{"compound": "NiTi3", "space_group": "No. 44", "system": "aluminum atom occupying a nickel lattice site (Al_{Ni}), 20% Al", "method": "BEEF-vdW", "density of electronic states g(E) within roughly 0.4 eV on either side of the Fermi level [states/eV per atom]": 1.213}
{"compound": "Y8CP3Se3", "space_group": "No. 166", "method": "OFR2", "density of electronic states g(E) within roughly 0.4 eV on either side of the Fermi level [states/eV per atom]": 0.482}